## Mn4CrSe8 (space group #166), neutral selenium-site vacancy (3-fold site), 26 atoms per supercell
GGA-PBEsol results
N(E) within ~0.4 eV of E_F: 0.625 states/eV per atom
DOS spin polarization near E_F: -16.45 %
total spin magnetic moment of the cell: 34.2 μ_B
largest single-site spin moment (m_max): 3.925 μ_B

## Mg5PtZn4 (space group P4/mmm), Li substituting for Mg (next to 6 Mg and 8 Zn), 1 in 20
GGA-PBEsol results
remark: doubtful
N(E) within ~0.4 eV of E_F: 0.274 states/eV per atom